Simulation summary

| compound | functional | remark | result |
|---|---|---|---|
| Pd diffusion along the (10-11)[1-210] symmetric tilt grain boundary in hcp Ru | RPBE | the same calculation in r2SCAN missed its lab check | energy of the substitutional Pd above the most stable state of Pd there 0.00 eV; energy of the pair of substitutional Pd and a vacancy on Ru sites above the most stable state of Pd there 1.57 eV |
| Pd diffusion in fcc Ir (bulk) | r2SCAN meta-GGA | this method missed its lab check | energy of the substitutional Pd above the most stable state of Pd there 0.00 eV; energy of the pair of substitutional Pd and a vacancy on Ir sites above the most stable state of Pd there 1.56 eV |